Within r²SCAN, an O atom (bonded to 1 In, 1 Ga and 1 Zn; 2.40 Å from the defect) at an O vacancy holding one H (charge -1; as H on metal; the missing O was bonded to 3 In and 1 Ga; nearest metals Ga at 2.0 Å, In at 2.2 Å, In at 2.3 Å, In at 2.7 Å and In at 3.0 Å) in low-density a-InGaZnO<sub>4</sub> (ρ = 5.53 g/cm³) (remark: not checked against measurements; a learned potential made the glass; metals trap two of the electrons, and in HSE06 such forms are almost never as stable as charge +1; without the cell's charged background, about 0.2 eV higher per unit of positive charge; with the core hole its sign may differ) is found to have an O 1s binding energy shift in the initial-state approximation, relative to the O mean in the pristine film of -0.41 eV and an O 1s BE shift (initial state only, same atom, defective minus pristine) of -0.02 eV.